Calculated properties

r2SCAN+rVV10 predicts that a top Al atom (originally bonded to 3 O) carrying 3 Cl and 1 NH3 (the surface has 3 H on its O atoms) on clean a-Al2O3 (1.11 nm² slab cell) (remark: a state may be metastable; one patch of a glass that a learned potential made) has an atomic charge of Al from Bader analysis of 2.52 e, a total ligand charge by Bader partitioning of -2.51 e, an outward atomic displacement of Al of 1.70 angstrom, a shortest Al–surface bond length of 1.79 angstrom and a CN of Al to the surface (remaining bonds, excluding ligands) of 1. r2SCAN+rVV10 gives a top Al atom (originally bonded to 5 F) carrying 2 NMe3 on α-AlF3(01-12) at its fivefold site (1.92 nm² cell) (remark: a state may be metastable) an atomic charge of Al from Bader analysis of 2.59 e, a total ligand charge by Bader partitioning of 0.16 e, an outward atomic displacement of Al of 3.19 angstrom, a shortest Al–surface bond length of 1.79 angstrom and a CN of Al to the surface (remaining bonds, excluding ligands) of 2.